Calculated properties

| crystal | case | method | remark | highest temperature of the ALD window, scanned from 50 to 400 °C [°C] |
|---|---|---|---|---|
| thermal ALD of Cu on Cu(111) from Cu(hfac)2, then H2O2 | doses: 10 Pa for 2 s then 100 Pa for 10 s, with 5 s purges, hfac: hexafluoroacetylacetonate | a mean-field microkinetic model on optB88-vdW//rev-vdW-DF2 (worse than guessing on published processes) | this model missed its lab check; the precursor already loosens a ligand as it lands; the model has no sink for the precursor's carbon, so any that stays limits growth; no sign that the precursor is stable; saturation is unsure, as dense layers rebuild the surface | 400 |
| thermal ALD of platinum films on the Pt(111) substrate by sequential exposures to [Pt(acac)2] and H2 | doses: 10 Pa for 2 s then 100 Pa for 10 s, with 5 s purges, acac: acetylacetonate | a mean-field microkinetic model on r2SCAN+rVV10//rev-vdW-DF2 (worse than guessing on published processes) | this model missed its lab check; the model has no sink for the precursor's carbon, so any that stays limits growth; no sign that the precursor is stable | 400 |